DFT results

Zr2WTi2C5 (space group R3m), +2% uniaxial strain along [0001]
functional: AM05
electronic density of states near the Fermi level (within about 0.2 eV): 0.240 states/eV per atom

S (space group I4/mmm)
functional: optB88-vdW
electronic density of states near the Fermi level (within about 0.2 eV): 0.347 states/eV per atom
mean carrier speed at the Fermi energy: 8.330 10⁵ m/s

MgSn2P2 (space group R-3m)
functional: PBEsol+SOC
electronic density of states near the Fermi level (within about 0.2 eV): 0.276 states/eV per atom

Ta2Rh2In (space group I4/mmm)
functional: LDA
electronic density of states near the Fermi level (within about 0.2 eV): 0.826 states/eV per atom

VRhCoPt (space group Pmmm)
functional: MS-PBEl
remark: doubtful
electronic density of states near the Fermi level (within about 0.2 eV): 0.589 states/eV per atom
mean carrier speed at the Fermi energy: 3.283 10⁵ m/s
electron spin polarization in an energy window around EF: -74.84 %
highest spin magnetic moment among all atomic sites: 1.584 μB

PtAl (space group R-3m)
functional: rev-vdW-DF2
electronic density of states near the Fermi level (within about 0.2 eV): 0.352 states/eV per atom
mean carrier speed at the Fermi energy: 8.532 10⁵ m/s

LaIr2Zn2 (space group I4/mmm)
functional: PBEsol
electronic density of states near the Fermi level (within about 0.2 eV): 0.447 states/eV per atom

TaZrSe2 (space group P6_3/mmc)
functional: HSE06
electronic density of states near the Fermi level (within about 0.2 eV): 0.903 states/eV per atom
isotropic shear modulus μ (Hill approximation): 31.24 GPa
Young's modulus E in the Hill approximation: 84.88 GPa
elastic constant C11: 172.4 GPa
elastic constant C12: 38.70 GPa
elastic constant C13: 47.75 GPa

AgPd2Zn (space group Fm-3m), started as Fm-3m
functional: r²SCAN+SOC
electronic density of states near the Fermi level (within about 0.2 eV): 0.194 states/eV per atom
mean carrier speed at the Fermi energy: 9.497 10⁵ m/s

GeBi2Se4 (space group R-3m), -1.6% biaxial strain in the (0001) plane
functional: LDA
electronic density of states near the Fermi level (within about 0.2 eV): 0.443 states/eV per atom

RhPt8 (space group I4/mmm)
functional: BLYP
electronic density of states near the Fermi level (within about 0.2 eV): 1.893 states/eV per atom

D019 MoCo3
functional: LDA
electronic density of states near the Fermi level (within about 0.2 eV): 1.027 states/eV per atom
electron spin polarization in an energy window around EF: 0.71 %
highest spin magnetic moment among all atomic sites: 0.113 μB